Computed values

Calculations on Al6Fe5 (space group I4/mmm) with r²SCAN yield a compression modulus of 123 GPa.
With r²SCAN, we obtain for GaHf2 (space group I4/mcm) a heat of formation of -0.5 eV/atom.
With r²SCAN, we obtain for PdNbTi2 (space group P4/mmm) a density of 7.47 g/cm^3, an energy relative to competing phases of 16 meV/atom, a cohesive energy (E_coh) of 5.30 eV/atom and an electronic density of states at the Fermi level N(EF) of 0.78 per eV per atom.
With rev-vdW-DF2, we obtain for Pd2S3 (space group Pmmn) a heat of formation of -0.2 eV/atom.
With r²SCAN, we obtain for InMg2SbO6 (space group R3) a net magnetic moment μ of 0.0 μB/atom.
Calculations on NiCaGe2 (space group Cmcm) with r²SCAN yield a heat of formation of -0.6 eV/atom.
Calculations on Th6Mn23-type Fe23Zr6 with r²SCAN yield a net magnetic moment μ of 1.7 μB/atom.
Calculations on V3O7 (space group C2/c) with r2SCAN+U (remark: not an altermagnet) yield a current spin polarization along the optimal direction of 0.00 %, a largest altermagnetic splitting between spin-up and spin-down bands of 0.00 eV and an avg. altermagnetic splitting ΔE_avg of 0.000 eV.
With r²SCAN, we obtain for the (100) surface of Pd2PtCu (space group Cmmm) a WF of 4.9 eV.
Calculations on Sc4H7 (space group P-43m) with r²SCAN yield a volume of 10 A^3/atom.
With HSE06, we obtain for Ca3V2O7 (space group Cmc21) a volume of 12 A^3/atom.
With r2SCAN+rVV10, we obtain for Y2SiSe (space group Cmcm) a heat of formation of -1.5 eV/atom.
With r²SCAN, we obtain for Sc4SiS3 (space group I4/mmm) a heat of formation of -1.8 eV/atom.
With derived from r2SCAN and from the RPA on formation and cohesion (on r2SCAN's orbitals), we obtain for beta-PbO2 (space group P42/mnm) an abs(ΔEf(RPA) − ΔEf(DFT)) of 0.024 eV/atom.
With r2SCAN+rVV10, we obtain for NaSi2N3 (space group Cmc21) a modulus of rigidity of 125 GPa and a Young's modulus (Y) of 310 GPa.
With r²SCAN, we obtain for the (110) surface of LaNiGe3 (space group I4mm) (no spin) a γ_surf of 1.1 J/m^2.